1. MnCoAl₁₂ [Amm2, orthorhombic], neutral V_Al center (next to 10 Al and 1 Co), 28-atom host supercell, chemical potentials taken from the elemental phases: SevenNet-l3i5 (machine-learned potential) defect formation energy 0.4 eV
2. MnCu₃Al₄ [P4/mmm, tetragonal], neutral V_Cu center (8-fold site), 32-atom host supercell, chemical potentials taken from the elemental phases: r²SCAN+rVV10 (remark: doubtful: it includes the strain energy of another functional's geometry) defect formation energy 0.2 eV
3. Na₂PdO₃ [C2/m, monoclinic], neutral Liᵢ center, 36-atom host supercell, chemical potentials taken from the elemental phases: LDA (remark: doubtful: it includes the strain energy of another functional's geometry) defect formation energy -0.5 eV
4. Nb₆RuIn [Pm-3, cubic], neutral V_Ru center, 32-atom host supercell, chemical potentials taken from the elemental phases: MS-B86bl (remark: doubtful: it includes the strain energy of another functional's geometry) defect formation energy 4.6 eV
5. MgCdZn₂O₄ [Pmm2, orthorhombic], neutral V_O center (next to 2 Mg and 2 Zn), 32-atom host supercell, chemical potentials taken from the elemental phases: r2SCAN defect formation energy 5.1 eV
6. Hf3ZrSb2As2 [P3m1], neutral As interstitial, 32-atom cell, from the pure elements: PET-OMat-S (machine-learned potential) defect formation energy 2.5 eV
7. La₂Cu₃Ge [Fmmm, orthorhombic], neutral Ge_Cu center (site 2 of 2), 36-atom host supercell, chemical potentials taken from the elemental phases: rev-vdW-DF2 (remark: doubtful: it includes the strain energy of another functional's geometry) defect formation energy -1.0 eV
8. TlAsTe₂ [R3m, rhombohedral], neutral Cuᵢ center, 28-atom host supercell, chemical potentials taken from the elemental phases: rev-vdW-DF2 (remark: doubtful: it includes the strain energy of another functional's geometry) defect formation energy 0.6 eV
9. Zr7As4 [P-1], neutral Zr vacancy (site 3 of 8), 44-atom cell, Zr-rich: HSE06 (remark: doubtful: it includes the strain energy of another functional's geometry) defect formation energy 2.7 eV
10. Ge11SiC4 [Pm], neutral Si interstitial, 48-atom cell, from the pure elements: r2SCAN (remark: doubtful) defect formation energy 3.1 eV
11. LaSnSe [I4/mmm, tetragonal], neutral Se_Sn center, 30-atom host supercell, chemical potentials taken from the elemental phases: PET-OMAD-S (machine-learned potential) defect formation energy -0.9 eV
12. Ti₃Fe [Cmcm, orthorhombic], neutral V_Ti center (15-fold site), supercell size: 24 atoms, chemical potential limit: Fe-rich: r²SCAN+rVV10 (remark: doubtful: it includes the strain energy of another functional's geometry) defect formation energy 2.9 eV
13. CaRh₆As₄ [P-6m2, hexagonal], neutral Hᵢ center, 33-atom host supercell, chemical potentials taken from the elemental phases: rev-vdW-DF2 (remark: doubtful: it includes the strain energy of another functional's geometry) defect formation energy 0.7 eV
14. In₇P₂As₂Sb₃ [P1, triclinic], neutral V_As center (site 1 of 2), 28-atom host supercell, chemical potentials taken from the elemental phases: r2SCAN defect formation energy 2.8 eV
15. Y4PdGa12 [Im-3m], neutral Y vacancy, 34-atom cell, from the pure elements: SevenNet-l3i5 (machine-learned potential) defect formation energy 2.7 eV
16. Sr₇Pd₂Ag₂ [Imm2, orthorhombic], neutral Ag_Sr center (next to 3 Ag), 33-atom host supercell, chemical potentials taken from the elemental phases: r²SCAN+D3(BJ)-ATM defect formation energy 0.6 eV